DFT results

## NbMo3N4 (space group No. 156)
DFT (r2SCAN) results
formation energy: -0.68 eV/atom

## In4Se3S (space group Pm)
N12 results
remark: doubtful: it includes the strain energy of another functional's geometry
formation energy: -0.43 eV/atom

## RhPd (space group No. 164)
DFT-LDA results
remark: doubtful: it includes the strain energy of another functional's geometry
formation energy: 0.09 eV/atom

## BeSeO (space group No. 198)
DFT (r2SCAN) results
formation energy: -0.74 eV/atom

## Y3AgPd2Si2Ge (space group No. 38)
PET-OMat-S (machine-learned potential) results
formation energy: -0.84 eV/atom

## PtSn2V2Se10 (space group No. 8), 2D sheet, 1 layer
rVV10 results
remark: not the ground state; doubtful
formation energy: -0.29 eV/atom

## Hf2TiSe4Te2 (space group No. 12), 2D sheet, 1 layer
r²SCAN+D3(BJ) results
formation energy: -1.17 eV/atom

## LaAl3S6 (space group No. 146)
hybrid DFT (HSE06) results
formation energy: -1.36 eV/atom

## Zr3Ti2Zn (space group No. 123)
DFT (PBEsol) results
formation energy: -0.05 eV/atom

## InSb2Te3Se (space group No. 6)
rev-vdW-DF2 results
formation energy: -0.19 eV/atom

## RbIrTe2 (space group No. 166)
WC results
remark: doubtful: it includes the strain energy of another functional's geometry
formation energy: -0.46 eV/atom

## LaY2IrO7 (space group No. 63)
hybrid DFT (HSE06) results
remark: doubtful: it includes the strain energy of another functional's geometry
formation energy: -2.77 eV/atom

## Sn3TeO4Br2 (space group No. 38)
DFT (PBEsol) results
formation energy: -1.16 eV/atom

## SrCaGeO4 (space group Cmcm)
hybrid DFT (HSE06) results
formation energy: -2.53 eV/atom

## Y4SnSbS2 (space group No. 10)
hybrid DFT (HSE06) results
formation energy: -1.62 eV/atom

## wolframite-type gallium orthotantalate
DFT (PBEsol) results
formation energy: -2.50 eV/atom

## ordered Ba5As1.5P1.5 (space group No. 38)
DFT (PBEsol) results
formation energy: -0.98 eV/atom

## ilmenite-type zinc metagermanate (space group No. 148)
DFT (PBEsol) results
formation energy: -1.66 eV/atom

## CuCdHgAlS4 (space group I-4)
PET-MAD-S 1.6 (machine-learned potential) results
formation energy: -0.76 eV/atom

## Ag5Sn (space group C2/m)
DFT (PBEsol) results
formation energy: -0.03 eV/atom

## BaAgBi (space group No. 187)
r²SCAN+SOC results
remark: doubtful: it includes the strain energy of another functional's geometry
formation energy: -0.74 eV/atom

## W3Mo3Al2 (space group Pmm2)
DFT (r2SCAN) results
formation energy: -0.17 eV/atom

## La2Au4CuGa3 (space group No. 115)
hybrid DFT (HSE06) results
formation energy: -0.67 eV/atom

## Y2C3N6 (space group No. 12)
OFR2 results
formation energy: -0.91 eV/atom